reaction Ru(C2H5)Cp(CO)2* + H* → Ru(C2H5)(CO)2* + CpH* on Ru(0001) precovered with 10.1 H per nm², 1.59 nm² cell; r2SCAN+rVV10//rev-vdW-DF2 (remark: the same calculation in rev-vdW-DF2 missed its lab check on clean surfaces' barriers; the layer rearranges into a higher form than its reference, and a lower one may exist; the search may have missed a lower arrangement of the layer; a lower path, on which other bonds change too, may exist; only an estimate, as no saddle converged; the clean surface's cell may differ in width; the clean surface's value is doubtful); transition-state destabilization relative to the clean surface, both energies referenced to the gas (positive = less stable) 1.78 eV